Computed values

| crystal | system | functional | remark | result |
|---|---|---|---|---|
| β-Si$_3$N$_4$(0001) functionalized with NH$_2$ at 6.0/nm² and NH at 6.0/nm² | band of the symmetric N-H stretch of weakly hydrogen-bonded NH2 bonded to Si (2 modes per cell) at the reacting site after the step N-H* + Hf(MeCp)2Me(OMe) → N-Hf(MeCp)2(OMe)* + CH4, slab model with a cell area of 1.5 nm² | GGA-PBEsol | such values missed their lab check in r2SCAN+rVV10; the product may have lower forms | intensity-weighted centroid of the harmonic frequencies 3374 cm-1 |
| free-standing HfO$_2$ slab (parent phase: polar orthorhombic Pca21, orientation: (001), cation layers: 6) | P along [001], 1×2 supercell, 2 each of OH⁻ on the (+) polar surface and H⁺ on the (−) polar surface, Hf-site doping with 2 Sc plus 1 O vacancy per 52 Å² supercell, Sc in cation layer 1 counted from the (+) surface | r²SCAN+rVV10 | not checked against measurements | average effective coordination number (ECN) of scandium atoms 4.45; average bond length around scandium 2.040 Å; mean Sc Bader charge 2.07 e; minimum Sc–Sc separation 3.49 Å; nearest oxygen vacancy–scandium distance 2.20 Å; average change in bond vectors far from the dopants 0.01 Å |
| elementary step CH$_3$CC* + * → CH$_2$CC* + H* on Al$_3$Ta(110) with Al termination | - | RPBE//rev-vdW-DF2 | - | forward activation barrier from the adsorbed reactant 1.58 eV |
| a-In–Ga–Zn–O with cation ratio In:Ga:Zn = 4:2:3 | Zn atom (bonded to 4 O; 2.46 Å from the defect) at interstitial H (charge +1; as a hydroxyl; nearest metals Zn at 2.4 Å, Zn at 2.5 Å, Ga at 2.6 Å, In at 2.7 Å and In at 2.8 Å) | r²SCAN | such values missed their lab check; a learned potential made the glass | ⁶⁷Zn C_Q 22.3 MHz; EFG tensor asymmetry 0.56 |
| GaAs | interstitial Al atom (Al$_{i}$), charge +3, defect conc. 1E20 cm-3, w/o free-carrier scattering | PBEsol (partly with r²SCAN force constants) + T-matrix and Boltzmann transport | the same calculation in r2SCAN missed its lab check on dopants that give free carriers; the defect's scattering is probably a little low | κ$_L$ at 200 K 32.1 W/(m K); κ$_L$ at 400 K 17.3 W/(m K); κ$_L$ at 600 K 11.9 W/(m K) |
| amorphous SiO$_2$ dried to 1.4 free OH per nm², with strained Si atoms exposed | reaction O-H* + GeCl4 → O-GeCl3* + HCl, 1.45 nm² periodic slab model | r²SCAN+rVV10 | this method missed its lab check on barriers; one patch of a glass that a learned potential made; the slab has a lower form | activation energy from the adsorbed state 1.10 eV; ΔE‡ relative to the separated reactants 0.53 eV |
| single-layer HfS$_2$ capped with an oppositely oriented SnS$_2$ monolayer in the AbC BaC arrangement | site letters run upward, cations lowercase and anions uppercase, layers constrained to equal in-plane lattice constants | HSE06 on r²SCAN+rVV10 geometries | not checked against measurements | theoretical band-gap energy 2.03 eV |
| elementary step SiH$_2$F* + * → SiH$_2$* + F* on Mo$_5$Si$_3$(110) with Si termination | - | RPBE//rev-vdW-DF2 | not checked against measurements | ΔE of reaction with adsorbates at infinite separation 0.57 eV |
| InP:Sn (F-43m, N_Sn = 6.1×10²⁰ cm⁻³, 3.12% of In sites) | periodically repeated neutral impurity, at the pure host's r2SCAN+rVV10 lattice constants, SOC not included | LAK on r²SCAN geometries | not checked against measurements; its carriers are neither clearly free nor bound; the conduction band edge is ill-defined | shift ΔE of the lowest CBM-derived majority-spin level upon doping -0.179 eV; percentage spectral weight in the lowest-lying majority-spin level of the split conduction band bottom 79 %; doping-induced shift of the second-lowest sublevel of the split conduction band edge (majority spin) 0.315 eV; spectral weight of the second-lowest level into which the conduction band edge splits (majority spin) 19 % |
| clean Mo(110) | reaction MoO2Br2 → MoO2Br* + Br* at a full inhibitor layer of bis(dimethylamino)dimethylsilane (bound by SiMe2(NMe2)2 → SiC6H17N2* + ½ H2; 2.0 per nm²), 1.54 nm² periodic slab model | r²SCAN+rVV10 | not checked against measurements; from a constrained structure, not a true saddle; the inhibitors move aside, over an unknown barrier; the top may be a constrained point on the way into the layer | ΔE‡ relative to the separated reactants -1.43 eV |
| rock-salt MgO with 1 Be for Mg in 16 formula units | (111) film at +1% biaxial strain, space group Cm, pseudocubic axes a ≤ b ≤ c, single domain at 0 K and fixed strain | LDA | not checked against measurements; r2SCAN+rVV10 misses the rise in permittivity seen in real (Be,Mg)O films | out-of-plane differential permittivity averaged over fields from −1 to +1 MV/cm 10.0; out-of-plane ΔP at 1 MV/cm 0.80 μC/cm2; out-of-plane energy storage density at 1 MV/cm 0.40 J/cm³ |
| Al$_2$O$_3$(0001) (α phase, bare surface) | top Al atom (originally bonded to 3 O) carrying 1 OCH3 (the surface has 1 H on its O atoms), in-plane supercell area: 1.37 nm2 | r²SCAN+rVV10 | - | net Bader charge on the Al atom 2.58 e; total Bader charge on the ligands -0.87 e; displacement of the Al atom toward the vacuum 0.56 Å; bond length from the Al atom to its nearest bonded surface atom 1.73 Å; number of bonds still linking the Al atom to the surface 3 |